First-principles data

harmonic transition-state theory on RPBE//rev-vdW-DF2 run on HCOOH* → HCOO* + H* on Ru(0001) finished: decadic logarithm of the forward rate coefficient in s⁻¹ at 200 °C = 10.9, decadic logarithm of the forward rate coefficient in s⁻¹ at 300 °C = 11.4, decadic logarithm of the forward rate coefficient in s⁻¹ at 400 °C = 11.7, log10(k_rev/s⁻¹) at 300 °C, per site at unit coverages = 3.8, base-10 logarithm of the reactive sticking coefficient at 300 °C = -3.8
harmonic transition-state theory on rev-vdW-DF2 run on reaction chain-C6* → CCCCC* + C* on Ru/Si-terminated CsCl-type RuSi(110), chain-C6: a chain of bare carbon atoms (remark: this method missed its lab check on barriers; the surface itself rearranges; a much lower path may exist) finished: decadic logarithm of the forward rate coefficient in s⁻¹ at 200 °C = -8.3, decadic logarithm of the forward rate coefficient in s⁻¹ at 300 °C = -4.6, decadic logarithm of the forward rate coefficient in s⁻¹ at 400 °C = -2.0, log10(k_rev/s⁻¹) at 300 °C, per site at unit coverages = 0.8
harmonic transition-state theory on RPBE//rev-vdW-DF2 run on cyclo[CCH(O)CH2CH2CCHCHCH]* → cyclo[C(O)CCHCHCHCCH2CH2]* + H* on Rh(211) finished: decadic logarithm of the forward rate coefficient in s⁻¹ at 200 °C = 8.3, decadic logarithm of the forward rate coefficient in s⁻¹ at 300 °C = 9.3, decadic logarithm of the forward rate coefficient in s⁻¹ at 400 °C = 10.0, log10(k_rev/s⁻¹) at 300 °C, per site at unit coverages = 5.1
harmonic transition-state theory on r²SCAN+rVV10//rev-vdW-DF2 run on decomposition of adsorbed SiI2CH3 to adsorbed CH3 and adsorbed SiI2 on the Cu(111) surface (remark: the same calculation in rev-vdW-DF2 missed its lab check on barriers; the barrier may be too low, as DFT didn't follow the whole path) finished: decadic logarithm of the forward rate coefficient in s⁻¹ at 200 °C = -2.5, decadic logarithm of the forward rate coefficient in s⁻¹ at 300 °C = 0.2, decadic logarithm of the forward rate coefficient in s⁻¹ at 400 °C = 2.0, log10(k_rev/s⁻¹) at 300 °C, per site at unit coverages = -0.7
harmonic transition-state theory on RPBE//rev-vdW-DF2 run on dissociation of adsorbed SiCl2CH3 into SiClCH3* and Cl* on Si-terminated NiSi2(111) finished: decadic logarithm of the forward rate coefficient in s⁻¹ at 200 °C = 1.3, decadic logarithm of the forward rate coefficient in s⁻¹ at 300 °C = 3.2, decadic logarithm of the forward rate coefficient in s⁻¹ at 400 °C = 4.6, log10(k_rev/s⁻¹) at 300 °C, per site at unit coverages = 3.8
harmonic transition-state theory on optB88-vdW//rev-vdW-DF2 run on the reaction Si(CH3)(CHCH2)* → SiCH3* + CH2CH* on Al-terminated θ-CuAl2(001) (remark: the same calculation in rev-vdW-DF2 missed its lab check on barriers) finished: decadic logarithm of the forward rate coefficient in s⁻¹ at 200 °C = 2.9, decadic logarithm of the forward rate coefficient in s⁻¹ at 300 °C = 4.7, decadic logarithm of the forward rate coefficient in s⁻¹ at 400 °C = 6.0, log10(k_rev/s⁻¹) at 300 °C, per site at unit coverages = 2.7
harmonic transition-state theory on optB88-vdW//rev-vdW-DF2 run on the reaction Al(CH3)I* → Al(CH3)* + I* on Al-terminated Al3Ti(110) (remark: the same calculation in rev-vdW-DF2 missed its lab check on barriers) finished: decadic logarithm of the forward rate coefficient in s⁻¹ at 200 °C = 11.8, decadic logarithm of the forward rate coefficient in s⁻¹ at 300 °C = 11.9, decadic logarithm of the forward rate coefficient in s⁻¹ at 400 °C = 12.0, log10(k_rev/s⁻¹) at 300 °C, per site at unit coverages = 12.3
harmonic transition-state theory on RPBE//rev-vdW-DF2 run on reaction MoO2Br2* + Si* → MoO2Br* + SiBr* on Si-terminated hexagonal MoSi2(10-11) finished: log10 k_fwd (s⁻¹ per site, unit coverages) at 200 °C = 3.0, log10 k_fwd (s⁻¹ per site, unit coverages) at 300 °C = 4.6, log10 k_fwd (s⁻¹ per site, unit coverages) at 400 °C = 5.8, log10(k_rev/s⁻¹) at 300 °C, per site at unit coverages = 0.5
harmonic transition-state theory on rev-vdW-DF2 run on the reaction CC(O)CO* → CC(C)O* + O* on Mo(111) (remark: this method missed its lab check on barriers) finished: decadic logarithm of the forward rate coefficient in s⁻¹ at 200 °C = 4.9, decadic logarithm of the forward rate coefficient in s⁻¹ at 300 °C = 6.3, decadic logarithm of the forward rate coefficient in s⁻¹ at 400 °C = 7.4, log10(k_rev/s⁻¹) at 300 °C, per site at unit coverages = -1.9
harmonic transition-state theory on rev-vdW-DF2 run on the reaction Mo(N(CH3)2)* → Mo(CH3NCH2)* + H* on Si-terminated Mo5Si3(110) (remark: this method missed its lab check on barriers; the barrier may be too low, as DFT didn't follow the whole path) finished: decadic logarithm of the forward rate coefficient in s⁻¹ at 200 °C = 5.8, decadic logarithm of the forward rate coefficient in s⁻¹ at 300 °C = 7.0, decadic logarithm of the forward rate coefficient in s⁻¹ at 400 °C = 7.9, log10(k_rev/s⁻¹) at 300 °C, per site at unit coverages = 8.4
harmonic transition-state theory on rev-vdW-DF2 run on the reaction NHNH* → NHN* + H* on N/Ti-terminated TiN(100) (remark: this method missed its lab check on barriers) finished: decadic logarithm of the forward rate coefficient in s⁻¹ at 200 °C = -1.9, decadic logarithm of the forward rate coefficient in s⁻¹ at 300 °C = 0.7, decadic logarithm of the forward rate coefficient in s⁻¹ at 400 °C = 2.5, log10(k_rev/s⁻¹) at 300 °C, per site at unit coverages = 7.3, base-10 logarithm of the reactive sticking coefficient at 300 °C = 0.0
harmonic transition-state theory on r²SCAN+rVV10//rev-vdW-DF2 run on dissociation of adsorbed WO2Cl2 into WOCl2* and O* on Si-terminated t-WSi2(112) (tetragonal) (remark: the same calculation in rev-vdW-DF2 missed its lab check on barriers; an earlier saddle may be higher; it probably has a faster way to split) finished: decadic logarithm of the forward rate coefficient in s⁻¹ at 200 °C = 0.5, decadic logarithm of the forward rate coefficient in s⁻¹ at 300 °C = 2.7, decadic logarithm of the forward rate coefficient in s⁻¹ at 400 °C = 4.2, base-10 logarithm of the reactive sticking coefficient at 300 °C = 0.0
harmonic transition-state theory on r²SCAN+rVV10//rev-vdW-DF2 run on decomposition of adsorbed CHC(O)CCO to adsorbed CHC(C)O and adsorbed CO on the Ir(211) surface (remark: the same calculation in rev-vdW-DF2 missed its lab check on barriers) finished: decadic logarithm of the forward rate coefficient in s⁻¹ at 200 °C = 7.5, decadic logarithm of the forward rate coefficient in s⁻¹ at 300 °C = 8.5, decadic logarithm of the forward rate coefficient in s⁻¹ at 400 °C = 9.3, log10(k_rev/s⁻¹) at 300 °C, per site at unit coverages = -8.7
harmonic transition-state theory on optB88-vdW//rev-vdW-DF2 run on reaction AlCpI2* → AlCpI* + I* on Al-terminated Al3Ta(110) (remark: the same calculation in rev-vdW-DF2 missed its lab check on barriers) finished: decadic logarithm of the forward rate coefficient in s⁻¹ at 200 °C = 10.3, decadic logarithm of the forward rate coefficient in s⁻¹ at 300 °C = 10.7, decadic logarithm of the forward rate coefficient in s⁻¹ at 400 °C = 11.0, log10(k_rev/s⁻¹) at 300 °C, per site at unit coverages = 12.6, base-10 logarithm of the reactive sticking coefficient at 300 °C = 0.0
harmonic transition-state theory on RPBE//rev-vdW-DF2 run on reaction H2O* → OH* + H* on Si-terminated CoSi2(111) precovered with 5.4 SiCl per nm², periodic surface cell of 1.12 square nanometres finished: decadic logarithm of the forward rate coefficient in s⁻¹ at 200 °C = 9.6, decadic logarithm of the forward rate coefficient in s⁻¹ at 300 °C = 10.2, decadic logarithm of the forward rate coefficient in s⁻¹ at 400 °C = 10.6, log10(k_rev/s⁻¹) at 300 °C, per site at unit coverages = 5.3
harmonic transition-state theory on rev-vdW-DF2 run on splitting of chemisorbed CCN into adsorbed C2 and a nitrogen adatom on Si-terminated C54-type TiSi2(111) (remark: this method missed its lab check on barriers; the surface itself rearranges; a much lower path may exist) finished: decadic logarithm of the forward rate coefficient in s⁻¹ at 200 °C = -0.3, decadic logarithm of the forward rate coefficient in s⁻¹ at 300 °C = 2.1, decadic logarithm of the forward rate coefficient in s⁻¹ at 400 °C = 3.8, log10(k_rev/s⁻¹) at 300 °C, per site at unit coverages = -0.9